Simulation summary

We ran PBEsol + Kubo-Greenwood on Ta randomly substituted for Al in NiAl (nickel monoaluminide) (Pm-3m, cubic) (orientational average without atomic motion, starting from ferromagnetic order, defects on 12% of aluminum positions or 6.1 out of 100 sites in the crystal) and found that its spin-up residual resistivity (spin parallel to the initial moments) is 130 μΩ-cm and its ρ0↓ (↓ = spin antiparallel to the starting moments) is 130 μΩ-cm.
We ran LDA + Kubo-Greenwood on PBEsol geometries on site-exchange disorder in Ru2Al3 (I4/mmm, tetragonal) (long-range order 0.90, with 1 for full order and 0 for random, initialized ferromagnetically, frozen ions, averaged over crystal directions) (remark: not checked against measurements; relaxed without spin) and found that its spin-up residual resistivity (spin parallel to the initial moments) is 400 μΩ-cm and its ρ0↓ (↓ = spin antiparallel to the starting moments) is 410 μΩ-cm.